{"formula": "Ca5Si2Bi", "sg": "Fmmm", "case": "neutral Bi_Ca (9-fold site), simulation box of 32 atoms", "xc": "HSE06", "D(E) averaged from about 0.4 eV below to about 0.4 eV above EF [states/eV per atom]": 0.237}
{"formula": "AlB2-type scandium diboride", "sg": "P6/mmm", "case": "Ru_Sc, 1 in every 8 substituted", "xc": "r2SCAN", "D(E) averaged from about 0.4 eV below to about 0.4 eV above EF [states/eV per atom]": 0.195}
{"formula": "Sr2PdAl", "sg": "R3m", "case": "neutral Al_Pd, simulation box of 28 atoms", "xc": "r2SCAN+rVV10", "remark": "doubtful", "D(E) averaged from about 0.4 eV below to about 0.4 eV above EF [states/eV per atom]": 0.798}
{"formula": "Nb3Cr5N4", "sg": "P4mm", "case": "Fe_Cr (site 2 of 5), 1 in every 20 substituted", "xc": "r2SCAN", "remark": "doubtful", "D(E) averaged from about 0.4 eV below to about 0.4 eV above EF [states/eV per atom]": 0.340, "near-EF spin polarization [%]": -5.38, "total spin magnetic moment of the cell [Bohr magnetons]": 8.468, "maximum local spin moment [Bohr magnetons]": 2.528}